Calculated properties

1. Bi in Si(001) at +2.5% strain under Br at Δμ = −0.5 eV: r²SCAN surface energy γ 0.806 J m⁻², clearing potential Δμ<sub>clear</sub> -1.11 eV, mean surface stress 0.0841 N/m, distance to the nearest phase transition 0.58 eV, seg. energy -1.99 eV